First-principles data

Task: estimate the SevenNet-l3i5+D3(BJ) (machine-learned potential) result for lapieite (CuNiSbS₃) (+0.5% (001) biaxial strain) (remark: doubtful: it relaxed to a cell whose proportions differ from the given one's by over 8%).
Answer: average volume per atom 17.7 Å3/atom

Q: What does DFT-r2SCAN give for Cs2CdPbO4 (P1)?
A: The calculated density is 7.397 g/cm³, the mean nearest-neighbor separation is 2.402 Å, the cell length a is 7.073 Å, the cell length b is 7.888 Å and the c-axis lattice parameter is 9.333 Å.

Task: estimate the DFT-HSE06 result for RhLi₇ (Fm3̄m).
Answer: theoretical electronic band gap 0.00 eV

Q: What does DFT-r2SCAN give for Cr2Ru (Fd-3m) (at 4.5 GPa)?
A: The cell length a is 6.574 Å, the calculated density is 9.588 g/cm³, the mean nearest-neighbor separation is 2.458 Å, the shortest center-to-vertex distance in the Ru coordination polyhedron is 2.725 Å, the longest Ru–X distance (X = first-shell neighbor) is 2.847 Å and the ΔV/V_0 is -1.472 %.

Q: What does DFT-r2SCAN give for CrMoFe₂As₄ (Pm)?
A: The density of states within about 0.2 eV of the Fermi energy is 0.422 states/eV per atom, the degree of spin polarisation around E_F is 9.57 % and the maximum site-projected spin moment is 2.861 μB.

Task: estimate the DD-RSH-CAM result for Cs₂Ag₂ZrSe₄ (C222).
Answer: theoretical direct gap E_g,dir 3.906 eV

Q: What does DFT-PBEsol give for strontium pyrotantalate (Cmc2₁) (+1.5% axial strain along [010] at fixed cross-section) (remark: doubtful)?
A: The hole conductivity effective mass (directional harmonic mean) is 1.844 m_e.

Task: estimate the DFT-PBEsol result for HfMnCoPt (Pmmm) (-1% (001) biaxial strain).
Answer: net spin moment 0.94 μ_B/atom

Q: What does r2SCAN+D3(BJ) give for Sn3S2Se2Te2 (P-3m1) (P3m1 order with 17% unlike pairs)?
A: The density of states within about 0.4 eV of the Fermi energy is 0.229 states/eV per atom and the E_rel (reference: P3m1 ordering, 33% unlike pairs) is -0.124 meV per atom.

Q: What does SevenNet-0 (machine-learned potential) give for TiPtNiZn (I-4m2) (remark: doubtful: it relaxed to a cell whose proportions differ from the given one's by over 8%)?
A: The enthalpy of formation is -0.64 eV per atom.

Task: estimate the DFT-PBEsol result for Sr₂CoB₂O₆ (C2/m).
Answer: net spin moment 0.27 μ_B/atom

Task: estimate the PET-OMat-S (machine-learned potential) result for Rb₃CsAg₂Bi₂ (Pm).
Answer: enthalpy of formation -0.31 eV per atom